{"formula": "Sn6S2PoTe3", "sg": "C2/m", "xc": "DFT (r2SCAN)", "shortest distance from Po to its first shell of neighbours [Å]": 3.179, "longest distance from Po to its first shell of neighbours [Å]": 3.200}